Calculated properties

r2SCAN meta-GGA predicts that an O atom (bonded to 1 In and 2 Ga; 3.24 Å from the defect) at interstitial H (charge +1; as a hydroxyl; nearest metals Ga at 2.4 Å, Zn at 2.6 Å, Ga at 2.6 Å, In at 2.7 Å and In at 2.7 Å) in melt-quenched amorphous InGaZnO$_4$ (quench rate 270 K/ps) (remark: such values missed their lab check; a learned potential made the glass) has a quadrupole coupling C_Q of ¹⁷O of 4.74 MHz and a field-gradient asymmetry η of 0.52.